Calculated properties

MgTaN2 in I4_1/amd, no. 141; DFT-r2SCAN; mass per unit volume 9.530 g cm⁻³; average nearest-neighbor distance 2.144 Å; lattice parameter along the a axis 4.288 Å; c-axis lattice parameter 8.843 Å; ⟨d⟩ from the Ta site to its 6 NNs 2.170 Å